NdNi4Cu in Cmmm, biaxial ε_∥ = +0.75%, (001) plane by PBEsol => volume per atom 13.6 Å^3/atom
gallium tantalate in Pnc2 by PBEsol => total energy with respect to the P2/c-ordered phase 25.36 meV per atom
Ti3HfC3 in Cmcm by BLYP => density of states within about 0.4 eV of the Fermi energy 0.423 states/eV per atom
lead metastannate in R-3, keeping the CaSnO3 lattice by r2SCAN => average nearest-neighbor distance ⟨d_NN⟩ 2.103 Å, average Pb-site bond length (6 nearest neighbors) 2.473 Å
HfZr3Si2Ge2 in Pm, on the lattice of HfTi3Si2Ge2 by rev-vdW-DF2 => density of states within about 0.2 eV of the Fermi energy 0.218 states/eV per atom
Nb4SnC3 in P6_3/mmc by r2SCAN => formation enthalpy -0.63 eV/atom
K2Au in P6/mmm by PET-OMAD-S (machine-learned potential) (remark: without LO-TO splitting) => highest phonon wavenumber at q = 0 (without LO–TO splitting) 154 cm^-1
Nb5Te4 in I4/m, biaxial ε_∥ = -1%, (001) plane by r2SCAN => (001) out-of-plane strain 1.274 %
Fe4Ni in I4/m by SevenNet-l3i5 (machine-learned potential) => elastic stiffness coefficient c44 76.44 GPa, Hill-averaged Poisson ratio 0.307, polycrystalline longitudinal elastic wave velocity v_l 4.705 km s⁻¹, polycrystalline transverse sound velocity 2.484 km s⁻¹, Θ_D (elastic) 363.9 K
Li3In2 in R-3m, +1% biaxial (0001) strain at constant perpendicular cell length by PET-OMat-S (machine-learned potential) => elastic strain energy 1.079 meV per atom, average in-plane stress (tensile positive) 0.874 GPa
skippenite (Bi2Se2Te), ε_[0001] = +2.4%, uniaxial by LDA => median optical transition energy 2.209 eV, directionally averaged hole effective mass (harmonic mean) 0.703 m_0
Zr2AgNi3In2 in P-4m2 by LDA => density of states within about 0.2 eV of the Fermi energy 0.675 states/eV per atom
wurtzite-kesterite Ag2ZnSiS4 by PBEsol+D3 => electron effective mass 0.20 m_0
Bi2O2ClBr, 2D form, biaxial strain ε_∥ = +1% by r2SCAN (remark: without LO-TO splitting) => highest phonon wavenumber at q = 0 (without LO–TO splitting) 525 cm^-1
CCl3F3Ge in C2/m by SOGGA11 (remark: doubtful: it includes the strain energy of another functional's geometry) => formation enthalpy -1.22 eV/atom
Nb3W5 in Im-3m, biaxial ε_∥ = -3.6%, (001) plane by AM05 => density of states within about 0.2 eV of the Fermi energy 0.453 states/eV per atom